DFT results

We ran DFT-PBEsol on MgYInCu [F-43m] and found that its elastic stiffness coefficient c44 is 40.11 GPa, its direction-averaged Drude plasma frequency is 5.169 eV, its orientationally averaged ρλ figure of merit is 14.56 10⁻¹⁶ Ω m², its Voigt-Reuss-Hill Poisson ratio ν_VRH is 0.319, its polycrystalline longitudinal sound velocity is 4.224 km/s and its transverse acoustic velocity vT in polycrystalline form is 2.176 km/s. When Ga4AlBSb6 [P3m1] is calculated with DFT-PBEsol, the elastic stiffness coefficient c44 is 29.41 GPa, the Voigt-Reuss-Hill Poisson ratio ν_VRH is 0.259, the estimated Vickers hardness (empirical correlation) is 4.916 GPa, the polycrystalline longitudinal sound velocity is 4.303 km/s, the transverse acoustic velocity vT in polycrystalline form is 2.454 km/s and the θD from elastic constants is 271.3 K. We ran SevenNet-0 (machine-learned potential) on YInS3 [R3c] and found that its elastic stiffness coefficient c44 is 17.14 GPa, its highest Γ-point phonon frequency of the simulation cell is 304.4 cm-1, its Voigt-Reuss-Hill Poisson ratio ν_VRH is 0.381, its polycrystalline longitudinal sound velocity is 4.781 km/s, its transverse acoustic velocity vT in polycrystalline form is 2.095 km/s and its θD from elastic constants is 242.9 K. We ran PET-MAD-S 1.6+D3(BJ) (machine-learned potential) on BeZnSn2N4 [I-4] and found that its elastic stiffness coefficient c44 is 122.7 GPa, its Voigt-Reuss-Hill Poisson ratio ν_VRH is 0.277, its polycrystalline longitudinal sound velocity is 6.550 km/s, its transverse acoustic velocity vT in polycrystalline form is 3.635 km/s and its θD from elastic constants is 525.6 K. We ran MACE-MPA-0 (machine-learned potential) on TaCu [P-6m2] and found that its elastic stiffness coefficient c44 is 23.04 GPa, its Voigt-Reuss-Hill Poisson ratio ν_VRH is 0.439, its polycrystalline longitudinal sound velocity is 3.444 km/s, its transverse acoustic velocity vT in polycrystalline form is 1.137 km/s and its θD from elastic constants is 155.4 K. When CsVCl6 [R-3] is calculated with PET-OMAD-S (machine-learned potential), the elastic stiffness coefficient c44 is 4.42 GPa, the Voigt-Reuss-Hill Poisson ratio ν_VRH is 0.277, the polycrystalline longitudinal sound velocity is 2.391 km/s, the transverse acoustic velocity vT in polycrystalline form is 1.327 km/s and the θD from elastic constants is 147.7 K. We ran PET-OMat-S (machine-learned potential) on Sc3Pb [P63/mmc] and found that its elastic stiffness coefficient c44 is 38.08 GPa, its Voigt-Reuss-Hill Poisson ratio ν_VRH is 0.258, its polycrystalline longitudinal sound velocity is 4.103 km/s, its transverse acoustic velocity vT in polycrystalline form is 2.342 km/s and its θD from elastic constants is 269.5 K. When MgGd3O [Pm-3m] is calculated with DFT (r2SCAN) (remark: not the ground state), the elastic stiffness coefficient c44 is 39.05 GPa, the highest spin moment of any atom is 7.146 μ_B, the Voigt-Reuss-Hill Poisson ratio ν_VRH is 0.284, the polycrystalline longitudinal sound velocity is 3.889 km/s, the transverse acoustic velocity vT in polycrystalline form is 2.135 km/s and the θD from elastic constants is 247.6 K. We ran MACE-MPA-0 (machine-learned potential) on ScZnAsO [R-3m] and found that its elastic stiffness coefficient c44 is 46.83 GPa, its Voigt-Reuss-Hill Poisson ratio ν_VRH is 0.324, its polycrystalline longitudinal sound velocity is 5.252 km/s, its transverse acoustic velocity vT in polycrystalline form is 2.682 km/s and its θD from elastic constants is 355.0 K. When Ga3Al3Sb5As [P3m1] is calculated with PET-MAD-S 1.6 (machine-learned potential), the elastic stiffness coefficient c44 is 25.56 GPa, the Voigt-Reuss-Hill Poisson ratio ν_VRH is 0.258, the estimated Vickers hardness (empirical correlation) is 4.670 GPa, the polycrystalline longitudinal sound velocity is 4.446 km/s, the transverse acoustic velocity vT in polycrystalline form is 2.539 km/s and the θD from elastic constants is 276.3 K. We ran DFT-PBEsol on PbGeSi6 [R3m] and found that its elastic stiffness coefficient c44 is 41.86 GPa, its Voigt-Reuss-Hill Poisson ratio ν_VRH is 0.251, its polycrystalline longitudinal sound velocity is 5.742 km/s, its transverse acoustic velocity vT in polycrystalline form is 3.309 km/s and its θD from elastic constants is 388.8 K. When CdHg3Zn4Se8 [P3m1] is calculated with Stillinger-Weber (force field), the elastic stiffness coefficient c44 is 19.34 GPa, the Voigt-Reuss-Hill Poisson ratio ν_VRH is 0.319, the polycrystalline longitudinal sound velocity is 3.732 km/s, the transverse acoustic velocity vT in polycrystalline form is 1.925 km/s and the θD from elastic constants is 218.7 K. When HfCu2Si2 [I4/mmm] is calculated with SevenNet-0 (machine-learned potential), the elastic stiffness coefficient c44 is 36.70 GPa, the Voigt-Reuss-Hill Poisson ratio ν_VRH is 0.384, the polycrystalline longitudinal sound velocity is 4.676 km/s, the transverse acoustic velocity vT in polycrystalline form is 2.031 km/s and the θD from elastic constants is 281.8 K. When Mg2CdZnTe4 [P-4m2] is calculated with PET-OMAD-S (machine-learned potential), the elastic stiffness coefficient c44 is 18.55 GPa, the Voigt-Reuss-Hill Poisson ratio ν_VRH is 0.339, the polycrystalline longitudinal sound velocity is 3.475 km/s, the transverse acoustic velocity vT in polycrystalline form is 1.716 km/s and the θD from elastic constants is 180.3 K. We ran SevenNet-0 (machine-learned potential) on MgBeZn2Te4 [P3m1] and found that its elastic stiffness coefficient c44 is 13.82 GPa, its Voigt-Reuss-Hill Poisson ratio ν_VRH is 0.339, its polycrystalline longitudinal sound velocity is 3.729 km/s, its transverse acoustic velocity vT in polycrystalline form is 1.840 km/s and its θD from elastic constants is 200.3 K. We ran SevenNet-0 (machine-learned potential) on Cs2AuCl [R-3m] and found that its elastic stiffness coefficient c44 is 5.84 GPa, its Voigt-Reuss-Hill Poisson ratio ν_VRH is 0.373, its polycrystalline longitudinal sound velocity is 1.835 km/s, its transverse acoustic velocity vT in polycrystalline form is 0.826 km/s and its θD from elastic constants is 76.09 K. We ran PET-MAD-S 1.6 (machine-learned potential) on SrCa3Ga2 [P4mm] and found that its elastic stiffness coefficient c44 is 18.94 GPa, its Voigt-Reuss-Hill Poisson ratio ν_VRH is 0.211, its polycrystalline longitudinal sound velocity is 3.973 km/s, its transverse acoustic velocity vT in polycrystalline form is 2.403 km/s and its θD from elastic constants is 249.2 K. When Mg6AlGe [P4/mmm] is calculated with PET-OMat-S (machine-learned potential), the elastic stiffness coefficient c44 is 20.19 GPa, the Voigt-Reuss-Hill Poisson ratio ν_VRH is 0.293, the polycrystalline longitudinal sound velocity is 5.237 km/s, the transverse acoustic velocity vT in polycrystalline form is 2.835 km/s and the θD from elastic constants is 343.7 K. When BeZn2SeTe2 [P63mc] is calculated with MACE-MPA-0 (machine-learned potential), the elastic stiffness coefficient c44 is 19.34 GPa, the Voigt-Reuss-Hill Poisson ratio ν_VRH is 0.303, the polycrystalline longitudinal sound velocity is 4.106 km/s, the transverse acoustic velocity vT in polycrystalline form is 2.184 km/s and the θD from elastic constants is 247.0 K. When Ga2Al2PBi3 [P3m1] is calculated with DFT-PBEsol, the elastic stiffness coefficient c44 is 19.77 GPa, the Voigt-Reuss-Hill Poisson ratio ν_VRH is 0.299, the polycrystalline longitudinal sound velocity is 3.552 km/s, the transverse acoustic velocity vT in polycrystalline form is 1.901 km/s and the θD from elastic constants is 206.8 K. When NbTi2Mo [Fm-3m] is calculated with rev-vdW-DF2, the elastic stiffness coefficient c44 is 2.06 GPa and the Voigt-Reuss-Hill Poisson ratio ν_VRH is 0.475. When RuPtNiAl3 [P4mm] is calculated with SevenNet-l3i5 (machine-learned potential), the elastic stiffness coefficient c44 is 47.77 GPa, the Voigt-Reuss-Hill Poisson ratio ν_VRH is 0.396, the polycrystalline longitudinal sound velocity is 5.081 km/s, the transverse acoustic velocity vT in polycrystalline form is 2.110 km/s and the θD from elastic constants is 298.4 K. When Mg3ZnSe2Te2 [R3m] is calculated with PET-OMat-S (machine-learned potential), the elastic stiffness coefficient c44 is 13.41 GPa, the Voigt-Reuss-Hill Poisson ratio ν_VRH is 0.330, the polycrystalline longitudinal sound velocity is 3.968 km/s, the transverse acoustic velocity vT in polycrystalline form is 1.999 km/s and the θD from elastic constants is 216.1 K. We ran PET-OMat-S (machine-learned potential) on Zn3S2Te [I-4m2] and found that its elastic stiffness coefficient c44 is 33.12 GPa, its Voigt-Reuss-Hill Poisson ratio ν_VRH is 0.297, its polycrystalline longitudinal sound velocity is 4.459 km/s, its transverse acoustic velocity vT in polycrystalline form is 2.395 km/s and its θD from elastic constants is 279.4 K.